Computed values

formula  case  functional  remark  upper bound on log10(k∞/s⁻¹) at 200 °C  upper bound on log10(k∞/s⁻¹) at 300 °C  upper bound on log10(k∞/s⁻¹) at 400 °C
gas-phase reaction BBr3(thf) → BBr3 + THF  thf: tetrahydrofuran  a collision-limit estimate on PBE0-D3(BJ)  not checked against measurements  10.5  12.0  12.9
gas-phase reaction MoCl5(NCMe) → MoCl5 + MeCN  NCMe: acetonitrile  a collision-limit estimate on r2SCAN-D4//PBE0-D3(BJ)  not checked against measurements  10.8  12.0  12.9